{"formula": "Y2IrO6", "sg": "P21/c", "xc": "Boltzmann equation in r2SCAN", "coherence fraction κ_C/(κ_P + κ_C) at 300 K from r2SCAN BTE calculations [%]": 8.78, "r2SCAN BTE mode-averaged phonon linewidth normalized by frequency at 300 K [%]": 2.71}
{"formula": "zinc oxide", "xc": "r2SCAN", "κ_ph,a (300 K, r2SCAN BTE) [W m⁻¹ K⁻¹]": 46.37, "lattice contribution to the thermal conductivity along b at 300 K (Boltzmann transport, r2SCAN meta-GGA) [W m⁻¹ K⁻¹]": 46.37, "r2SCAN BTE lattice thermal conductivity along c at 300 K [W m⁻¹ K⁻¹]": 52.98, "phonon mean free path at 50% cumulative lattice thermal conductivity at 300 K (BTE, r2SCAN) [nm]": 120.8, "Tr(κ_L)/3 of the isotopically pure material at 300 K (BTE, r2SCAN functional) [W m⁻¹ K⁻¹]": 53.81, "four-phonon contribution to the total scattering rate of heat-carrying phonons at 300 K (BTE, r2SCAN) [%]": 14.5, "experimental value": "thermal conductivity = 60 W/(m K) (wurtzite, in the basal plane), thermal conductivity = 54 W/(m K) (single crystal, along c, 300 K)"}
{"formula": "YNiC2", "sg": "Amm2, no. 38", "xc": "r2SCAN", "formation energy per atom [eV atom⁻¹]": -0.43}
{"formula": "Sb2TeO8", "sg": "P21/c", "xc": "HSE06", "V/N [Å³/atom]": 11.4}
{"formula": "SrCaIn4Sb2As2", "sg": "P21/m, no. 11", "case": "(101)-oriented surface", "xc": "r2SCAN+rVV10", "remark": "may be polar", "E_surf [J/m^2]": 0.76}
{"formula": "Ca2SnSiO4I2", "sg": "P-1, no. 2", "xc": "r2SCAN", "modulus of elasticity in shear [GPa]": 13, "tensile modulus [GPa]": 34}
{"formula": "Al5Nb3O12", "sg": "P63/mmc", "xc": "an independent-particle absorption spectrum (r2SCAN+rVV10, shifted to HSE06's gap)", "calculated optical absorption edge minus bandgap [eV]": 0.56, "double refraction for 589 nm light": 1.095, "refractive index n (λ = 589 nm)": 2.79}
{"formula": "(S12)(CO2)", "sg": "R-3m", "xc": "the Bethe-Salpeter equation for an X-ray absorption spectrum (on r2SCAN's bands)", "X-ray absorption cross section at the first maximum of the oxygen K edge from the Bethe–Salpeter equation [Mb]": 6.35}
{"formula": "cobalt monogermanide", "sg": "P-62m, no. 189", "xc": "PBEsol", "magnetic moment per atom [μB/atom]": 0.00}
{"formula": "Cs2AgNiO4", "sg": "Amm2, no. 38", "xc": "r2SCAN+U", "B_0 [GPa]": 32}
{"formula": "Cr2Co2Rh2Ga7", "sg": "R-3m, no. 166", "xc": "r2SCAN", "modulus of elasticity in shear [GPa]": 73, "tensile modulus [GPa]": 188}
{"formula": "Ba7Hg2Zn4Hf4O21", "sg": "I-4m2, no. 119", "xc": "r2SCAN", "formation energy per atom [eV atom⁻¹]": -2.66}
{"formula": "Pr2BC2", "sg": "C2/m, no. 12", "case": "(013)-oriented surface", "xc": "r2SCAN", "work function φ [eV]": 3.29}
{"formula": "Pb3BiNiNb3O13", "sg": "Cc, no. 9", "case": "temperature: 300", "xc": "r2SCAN", "remark": "without scattering by spins", "highest principal lattice thermal conductivity (LTC) at 300 K from an r2SCAN phonon BTE calculation [W m⁻¹ K⁻¹]": 1.00, "Tr(κ_L)/3 of the isotopically pure material at 300 K (BTE, r2SCAN functional) [W m⁻¹ K⁻¹]": 0.91, "κ_ph,a (300 K, r2SCAN BTE) [W m⁻¹ K⁻¹]": 0.86, "lattice contribution to the thermal conductivity along b at 300 K (Boltzmann transport, r2SCAN meta-GGA) [W m⁻¹ K⁻¹]": 0.92, "r2SCAN BTE lattice thermal conductivity along c at 300 K [W m⁻¹ K⁻¹]": 0.91}
{"formula": "NiAlSi", "sg": "F-43m, no. 216", "xc": "phonons alone in PBEsol, at 300 K", "electron MFP at 300 K [nm]": 14.5}
{"formula": "LiTi8C7O2", "sg": "P-3m1", "case": "(0001) surface", "xc": "r2SCAN", "E_surf [J/m^2]": 0.95}